Simulation summary

Hf1 O8 Sr4 Ti1 (space group Cmmm, no. 65) by hybrid DFT (HSE06) => energy of mixing ΔE_mix (reference states: Sr₂TiO₄ and Sr₂HfO₄, both in space group I4/mmm) 3.370 meV/atom